DFT results

| crystal | symmetry | case | theory | remark | result | expt. |
|---|---|---|---|---|---|---|
| high-temperature germanium disulfide | - | substitutional iron on the germanium site | r²SCAN+rVV10, against HSE06's band edges | - | donor transition level below the conduction band minimum 3.33 eV; acceptor ionization energy 1.34 eV; ionisation energy of the defect's deepest level with respect to the closer band edge 1.34 eV | - |
| WYN2 | P-1, triclinic | - | DFT (r2SCAN) | - | volumetric mass density 10.53 g/cm3; cohesive energy 6.49 eV atom⁻¹ | - |
| Lu2Ba3O6 | I4/mmm, tetragonal | - | DFT (r2SCAN) | - | calculated bandgap 2.75 eV | - |
| SnPd3Sc2 | P-3m1, trigonal | - | DFT (r2SCAN) | - | volumetric mass density 8.27 g/cm3; ΔE vs. competing phases 10 meV atom⁻¹; cohesive energy 4.81 eV atom⁻¹; total density of states (TDOS) at EF 0.43 per eV per atom | - |
| Co2NdB2 | I4/mmm, tetragonal | (105) facet, spin polarization neglected | DFT (r2SCAN) | - | WF 3.12 eV | - |
| GaZn3Sr4 | Pmm2, orthorhombic | - | DFT (r2SCAN) | - | volumetric mass density 4.10 g/cm3; ΔE vs. competing phases 14 meV atom⁻¹; cohesive energy 2.07 eV atom⁻¹; total density of states (TDOS) at EF 0.70 per eV per atom | - |
| NaCa2Ge3O9H | P-1, triclinic | - | DFT (r2SCAN) | - | volumetric mass density 3.73 g/cm3; ΔE vs. competing phases -14 meV atom⁻¹; cohesive energy 5.04 eV atom⁻¹ | - |
| Al7Au4Y3 | C2/m, monoclinic | (001) facet | DFT (r2SCAN) | - | specific surface energy 1.38 J/m^2 | - |
| InAl7Si16O48 | P1, triclinic | - | r²SCAN+rVV10 | - | volumetric mass density 2.87 g/cm3; ΔE vs. competing phases 103 meV atom⁻¹; cohesive energy 6.20 eV atom⁻¹ | - |
| ScLiGeO4 | Pnma, orthorhombic | - | an optimally tuned hybrid (PBE-based) | - | tuned short-range Fock exchange fraction α 30.2 %; WF spread Ω for the orbital used to tune the hybrid 0.96 Å² | - |
| PtSc4Ge3 | Pmm2, orthorhombic | - | DFT (r2SCAN) | - | incompressibility 104 GPa | - |
| Al2GeSe | I-42d | - | hybrid DFT (HSE06) | - | calculated bandgap 1.81 eV | - |
| SrCd2As2 | P-3m1 | (10-12) surface | DFT (r2SCAN) | - | specific surface energy 0.62 J/m^2 | - |
| stannite-type CdCu2SiTe4 | - | - | DFT (r2SCAN) | - | mean atomic volume 28.0 Å^3/atom | - |
| Bi7Ga16TaS32 | I4 | - | r²SCANh | - | ΔHf -0.72 eV atom⁻¹ | - |
| trechmannite (AgAsS2) | - | gap: HSE06, wavelength: 589, thickness: 500 | an independent-particle absorption spectrum (r²SCAN+rVV10, shifted to HSE06's gap) | - | calculated absorption onset offset E_onset − Eg 0.22 eV; index of refraction at 589 nm 3.17; birefringence Δn at 589 nm 0.447 | refractive index = 2.6 (trechmannite, at 671 nm, lithium light), size of the birefringence = 0.05 (trechmannite, at 589 nm) |
| Zn2O5S | C2/m, monoclinic | (100) facet | r²SCAN+rVV10 | - | specific surface energy 0.51 J/m^2 | - |
| Cu3Au4In | I4/mmm | (112) surface | DFT (r2SCAN) | perhaps lowered by a distortion | specific surface energy 0.99 J/m^2 | - |
| Co9Si4B2 | I-42m, tetragonal | interstitial neon atom | DFT (r2SCAN) | - | ΔV_rel(Ne_i) 12.9 Å³; M_tot(host cell + one Ne atom) − M_tot(host cell) 2.36 μB | - |
| PdBe2 | Fddd | - | DFT (r2SCAN) | - | net magnetic moment μ 0.00 μB per atom | - |
| AlCa3As3 | Pnma, orthorhombic | - | an optimally tuned hybrid (PBE-based) | - | tuned short-range Fock exchange fraction α 32.7 %; WF spread Ω for the orbital used to tune the hybrid 3.20 Å² | - |
| NbBiBa2O6 | R-3, rhombohedral | - | r²SCAN+rVV10 | - | net magnetic moment μ 0.00 μB per atom | - |
| LaBaTe4 | C2/m, monoclinic | - | hybrid DFT (HSE06) | - | calculated bandgap 0.00 eV | - |
| BaMgBO3F | P-6, hexagonal | - | hybrid DFT (HSE06) | - | net magnetic moment μ 0.00 μB per atom | - |
| Zr4Ti3 | P63/m | - | DFT (r2SCAN) | - | incompressibility 101 GPa | - |
| Rb3(SH)S | P21/c | - | r²SCAN+rVV10 | - | volumetric mass density 2.91 g/cm3; ΔE vs. competing phases 37 meV atom⁻¹; cohesive energy 2.87 eV atom⁻¹ | - |
| Cd(C4H3O2N2)Cl·H2O | P21/c | - | r²SCAN+rVV10 | - | ΔHf -0.62 eV atom⁻¹ | - |
| CdSr2As2 | Cmc2_1, orthorhombic | (021) facet | r²SCAN+rVV10 | may be polar | specific surface energy 0.90 J/m^2 | - |
| BeNiP | Pnma, orthorhombic | (101) facet, spin polarization neglected | DFT (r2SCAN) | - | WF 4.83 eV | - |
| Sm3OSF5 | Pm, monoclinic | - | DFT (r2SCAN) | - | volumetric mass density 6.62 g/cm3; ΔE vs. competing phases -2 meV atom⁻¹ | - |
| AlTlSc4 | P-6m2, hexagonal | (21-30) facet | DFT-PBEsol | - | specific surface energy 1.39 J/m^2 | - |
| V24Ti8BC7 | Pm, monoclinic | spin polarization neglected | DFT (r2SCAN) | - | volumetric mass density 5.83 g/cm3; cohesive energy 5.54 eV atom⁻¹; total density of states (TDOS) at EF 0.743 per eV per atom | - |